{"compound": "Al3 Ga1 Mg2 Te8", "space_group": "#5", "method": "revTPSS", "remark": "doubtful: it includes the strain energy of another functional's geometry", "formation enthalpy [eV per atom]": -0.5}
{"compound": "Au2 Mg1 Mn1", "space_group": "#123", "method": "MACE-MPA-0 (machine-learned potential)", "formation enthalpy [eV per atom]": -0.3}
{"compound": "Li2H6S3O", "space_group": "Cm", "method": "r2SCAN+D3(BJ)", "formation enthalpy [eV per atom]": -0.7}
{"compound": "In1 Pd4 Sr1", "space_group": "#216", "method": "HSE06", "formation enthalpy [eV per atom]": -0.6}
{"compound": "In4SiCS2", "space_group": "I-42m", "method": "PET-OMAD-S+D3(BJ) (machine-learned potential)", "formation enthalpy [eV per atom]": 0.0}
{"compound": "At6 C3 In4 Lu2", "space_group": "#12", "method": "r2SCAN+D3(BJ)", "formation enthalpy [eV per atom]": -0.2}
{"compound": "Al4 Cu3 Pt1", "space_group": "#229", "method": "PBEsol", "formation enthalpy [eV per atom]": -0.4}
{"compound": "Bi1 Se4 Te1", "space_group": "#10", "method": "PET-MAD-S 1.6 (machine-learned potential)", "remark": "doubtful: it includes the strain energy of another functional's geometry", "formation enthalpy [eV per atom]": -0.1}
{"compound": "Pb3 Se4 Zn1", "space_group": "#221", "method": "HSE06", "formation enthalpy [eV per atom]": -0.5}
{"compound": "Nb1 S6 V2", "space_group": "#8", "method": "PET-OMat-S (machine-learned potential)", "remark": "doubtful: it includes the strain energy of another functional's geometry", "formation enthalpy [eV per atom]": -0.9}
{"compound": "In1 Ru1 Sc1", "space_group": "#107", "method": "PET-OMat-S (machine-learned potential)", "formation enthalpy [eV per atom]": -0.4}
{"compound": "Au8 Pd1 Zn6", "space_group": "#148", "method": "PBEsol", "formation enthalpy [eV per atom]": -0.1}
{"compound": "Cr2CoNi5", "space_group": "I4/mmm", "method": "PBEsol", "remark": "doubtful", "formation enthalpy [eV per atom]": 0.0}
{"compound": "Nb2 Re1 Se8 Sn1", "space_group": "#8", "method": "r2SCAN+rVV10", "remark": "doubtful: it includes the strain energy of another functional's geometry", "formation enthalpy [eV per atom]": -0.6}
{"compound": "Y3N2", "space_group": "R-3m", "method": "PET-OMat-S (machine-learned potential)", "formation enthalpy [eV per atom]": -1.4}
{"compound": "Hf1 Ir4 Zr1", "space_group": "#216", "method": "HSE06", "formation enthalpy [eV per atom]": -0.8}